Computed values

At the r²SCAN level, neutral V_{Ga} in LaGaTe2 [Pmc21] (under gallium-rich conditions) shows a formation energy of 1.46 eV. According to r²SCAN, a neutral O vacancy in BaZn(CO3)2 [R3] (O-rich) has a formation energy of 4.29 eV.